DFT results

Crystal	System	Theory	Normal kinetic energy of the S atom at 8.63 fs [eV]	Normal kinetic energy of the S atom at 18.4 fs [eV]	Normal kinetic energy of the S atom at 28.12 fs [eV]	Normal kinetic energy of the S atom at 42.51 fs [eV]	Normal kinetic energy of the S atom at 60.71 fs [eV]	Normal kinetic energy of the S atom at 79.16 fs [eV]
initially bare Cu(110), then modified (added S: 11.2 per nm²)	recoil ejection of S from the surface, kick along the outward normal to the S atom, which has 4 S-Cu bonds to the surface and is outermost, 0.72 nm² cell at 0 K, one trajectory after a recoil of 6.542 eV	r2SCAN molecular dynamics	5.74	4.14	2.85	1.79	1.12	0.82